Calculated properties

crystal; system; method; remark; result
monoclinic HfO2(001)/amorphous SiO2 stack; "Si atom (bonded to 4 O at 1.61 to 1.63 Å; 2.3 Å from the defect's centre; 4.2 Å into the amorphous SiO2 from the interface) at an O vacancy (charge +2; 6.2 Å into the amorphous SiO2 from the interface) in a stack"; HSE06 ΔSCF; "atoms' shifts narrowly missed their lab check; one small model of the interface; includes a wider rearrangement of the stack; not converged with the cell's size; the frozen core made Si's shifts 12% too large in test molecules"; core-level Si 2p binding-energy shift (relative to the same atom without the defect) 0.59 eV
amorphous ternary oxide containing gallium and zinc in a mole ratio of 2 to 1; "Ga atom (bonded to 4 O; 3.71 Å from the defect) at an O vacancy holding one H (charge +1; as H on metal; the missing O was bonded to 2 Ga and 1 Zn; nearest metals Ga at 1.8 Å, Zn at 2.1 Å, Ga at 2.7 Å, Ga at 3.6 Å and Ga at 3.6 Å)"; r2SCAN meta-GGA; "not checked against measurements; a learned potential made the glass; without the cell's charged background, about 0.2 eV higher per unit of positive charge; with the core hole its sign may differ"; "initial-state Ga 1s binding-energy shift (relative to its element's mean in the defect-free film) -0.14 eV; initial-state Ga 1s binding-energy shift (relative to the same atom without the defect) 0.06 eV"
an extra B atom in amorphous Ru50Ta50; in one cell, at the most stable site, with nearby atoms Ru 2.11, Ru 2.14, Ru 2.19, Ru 2.31, Ta 2.37, Ta 2.46, Ta 2.55, Ta 2.80 Å away, without zero-point energy; r2SCAN meta-GGA; "not checked against measurements; a learned potential made the glass"; solution energy at the most stable site (per atom, from α-rhombohedral B) -1.38 eV
CF3C(O)CC(CF3)O* dissociation to CF2C(O)CC(CF3)O* + F* at the (100) surface of rhodium; -; harmonic transition-state theory on optB88-vdW//rev-vdW-DF2; the same calculation in rev-vdW-DF2 missed its lab check on barriers; "log10 of the forward rate constant in s⁻¹ (200 °C) 3.2; log10 of the forward rate constant in s⁻¹ (300 °C) 4.9; log10 of the forward rate constant in s⁻¹ (400 °C) 6.1; log10 of the backward rate constant in s⁻¹ (300 °C, per site at unit coverages) 4.3"
amorphous In-Ga-Zn-O (In:Ga:Zn = 1:1:2); "O atom (neighbours Ga at 1.85 Å (which has 4 O), Zn at 1.90 Å (4 O), Ga at 1.94 Å (3 O); 3.09 Å from the defect) at an O vacancy holding one H (charge -1; as H on metal; the missing O was bonded to 1 Ga and 2 Zn; nearest metals Zn at 1.6 Å, Ga at 1.7 Å, Zn at 2.1 Å, Zn at 3.2 Å and Ga at 3.3 Å)"; r2SCAN meta-GGA; "not checked against measurements; a learned potential made the glass; it may ionize in a larger cell; metals trap two of the electrons, and in HSE06 such forms are almost never as stable as charge +1; without the cell's charged background, about 0.2 eV higher per unit of positive charge; with the core hole its sign may differ"; "initial-state O 1s binding-energy shift (relative to its element's mean in the defect-free film) -0.24 eV; initial-state O 1s binding-energy shift (relative to the same atom without the defect) -0.43 eV"
the gas-phase insertion Mo((CH3)3CN)2Cl2 + SiH2 → Mo((CH3)3CN)2(SiH2Cl)Cl; -; ωB97M-V//ωB97X-D3(BJ); this method missed its lab check on transition metals' reaction enthalpies; "reaction enthalpy at 298 K -228.1 kJ/mol; Gibbs energy of reaction at 100 °C and 1 bar -168.3 kJ/mol; Gibbs energy of reaction at 200 °C and 1 bar -151.6 kJ/mol; Gibbs energy of reaction at 300 °C and 1 bar -134.9 kJ/mol; Gibbs energy of reaction at 400 °C and 1 bar -118.3 kJ/mol"
the reaction CH3O* → HCHO* + H* on Ir(100); -; rev-vdW-DF2; -; "C-H distance in the transition state (breaking bond) 1.44 Å; magnitude of the transition state's imaginary frequency (rigid slab) 692 cm-1; net Bader charge on the adsorbate in the transition state -0.31 e; zero-point correction to the forward barrier -0.17 eV"
hydroxylated (101) surface of α-cristobalite SiO2, 4.9 OH nm⁻², all single silanols; "reaction O-Cu(hfac)* + H2O → O-Cu(OH)* + Hhfac (co-reactant's ligand exchange; following O-H* + Cu(hfac)2 → O-Cu(hfac)* + Hhfac; the grafted Cu is bonded to one O of the surface), periodic surface cell, 1.63 nm²"; r²SCAN+rVV10; -; Bader charge of the reacting Cu atom at the transition state 1.25 e